Within rev-vdW-DF2, additional F adatom on Rh(111) already carrying 9.9 F atoms/nm² (1.01 nm² cell) is found to have a d_min(F–Rh), adsorbate F to surface Rh of 1.91 Å.